Calculated properties

[GGA-PBE] MoSeTe, isolated sheet (remark: doubtful): electron affinity = 3.5 eV
[GGA-PBE] Mo3Se5S, isolated sheet, -0.75% biaxial strain in its plane (remark: doubtful): electron affinity = 3.9 eV
[GGA-PBE] Sb2SeTe2, sheet (remark: doubtful): electron affinity = 4.8 eV
[PBE0@PBE] boron nitride (BN), isolated sheet: electron affinity = 0.7 eV